cyclo[CH(CH$_{3}$)CH$_{2}$CH$_{2}$CH$_{2}$CH$_{2}$] adsorbate on Al-terminated D023-ZrAl$_{3}$(110); r²SCAN+rVV10//rev-vdW-DF2 (remark: the same calculation in rev-vdW-DF2 missed its lab check); adsorption energy E$_{ads}$ (negative = bound): -0.46 eV; E$_{f}$ (vs. CH$_{4}$(g), H$_{2}$(g)): 4.09 eV
SF$_{6}$ adsorbed on Cl-terminated Si(111), with one Cl on each top Si atom, coverage 0.87 per nm², intact; RPBE-D3//r²SCAN+rVV10 (remark: not checked against measurements); adsorption energy (negative if bound): -0.14 eV
SiMe3(NMe2) adsorbed on α-cristobalite SiO2(101) with 4.9 Cl per nm², coverage 0.61 per nm², intact; HSE06-D3//r²SCAN+rVV10 (remark: not checked against measurements); adsorption energy (negative if bound): -0.48 eV
CH$_{3}$ on C$_{2}$H$_{5}$-precovered Ru(10-15) (5.9 C$_{2}$H$_{5}$/nm²), 1.35 nm² cell; RPBE//rev-vdW-DF2 (remark: the same calculation in rev-vdW-DF2 missed its lab check on clean surfaces; the layer rearranges into a higher form than its reference, and a lower one may exist; the layer has a lower arrangement that the search missed; the search may have missed a lower arrangement of the layer); adsorption energy E$_{ads}$ (negative = bound): -0.59 eV; ΔE$_{ads}$ relative to the clean surface (positive = weaker adsorption): 1.52 eV
MoCl$_{5}$/Mo$_{3}$Si(110) (Si-terminated, Si precoverage 8.9 nm⁻²), 1.35 nm² cell; optB88-vdW//rev-vdW-DF2 (remark: the same calculation in rev-vdW-DF2 missed its lab check on clean surfaces; it may split as it lands); adsorption energy E$_{ads}$ (negative = bound): -2.87 eV; ΔE$_{ads}$ relative to the clean surface (positive = weaker adsorption): 0.77 eV
Cl adatom on Al-terminated Al$_{3}$Ta(110) at an Cl precoverage of 8.6 nm⁻², 1.4 nm² cell; optB88-vdW//rev-vdW-DF2 (remark: the same calculation in rev-vdW-DF2 missed its lab check on clean surfaces; the surface itself rearranges; an adsorbed state may be short-lived; the layer has a lower arrangement that the search missed; may include a further rebuilding of the surface); adsorption energy E$_{ads}$ (negative = bound): -3.18 eV
(CH$_{3}$)$_{3}$CNH$_{2}$ on Rh(111) with 1.3 hfac nm⁻² preadsorbed, 1.57 nm² cell, hfac: hexafluoroacetylacetonate; optB88-vdW//rev-vdW-DF2 (remark: the same calculation in rev-vdW-DF2 missed its lab check on clean surfaces); adsorption energy E$_{ads}$ (negative = bound): -2.00 eV
MoOI$_{3}$–MoSi$_{2}$(110) adsorption system (tetragonal substrate, molybdenum/silicon surface termination); RPBE//rev-vdW-DF2 (remark: the same calculation in rev-vdW-DF2 missed its lab check); adsorption energy E$_{ads}$ (negative = bound): -3.36 eV; reaction energy to form it from solid molybdenum and gaseous HI, H$_{2}$O and H$_{2}$: -4.33 eV